crystal & symmetry & case & functional & remark & defect formation energy [eV] \\
\hline
tetragonal RhRuSr2Si2 & P-4m2, no. 115 & V_Si^0 defect, 24-atom cell, μ_i = μ_i(pure element) & PET-MAD-S 1.6 (machine-learned potential) & - & 3.26 \\
trigonal V6Ge2P & P31m, no. 157 & Vac_Ge^0 defect, 27-atom cell, μ_i = μ_i(pure element) & DFT (LDA) & doubtful: it includes the strain energy of another functional's geometry & 3.12 \\
FePtPd2 & P4/mmm & neutral Pd-on-Fe antisite, 32-atom cell, from the pure elements & PET-OMat-S (machine-learned potential) & - & 0.36 \\
Sr7H12Br2 & P-6 & neutral Br vacancy (15-fold site), 63-atom cell, from the pure elements & MACE-MPA-0 (machine-learned potential) & doubtful: a label or description may not fit the structure that was computed & 3.96 \\
tetragonal Pt6CoMn & P4/mmm, no. 123 & Co_Pt^0 defect (next to 4 Co and 8 Pt), 32-atom cell, μ_i = μ_i(pure element) & DFT-r2SCAN & not the ground state & -0.01 \\
LiOH & P4/nmm & neutral O vacancy, 24-atom cell, from the pure elements & PBEsol+D3(BJ) & doubtful: it includes the strain energy of another functional's geometry & 4.50 \\
trigonal PbBPO5 & P3121, no. 152 & O_i^0 defect, 24-atom cell, μ_i = μ_i(pure element) & DFT-r2SCAN & - & 1.56 \\
trigonal Al3In2PdY3 & P31m, no. 157 & Pd_Y^0 defect, 27-atom cell, μ_i = μ_i(pure element) & r2SCAN+rVV10 & - & 2.23 \\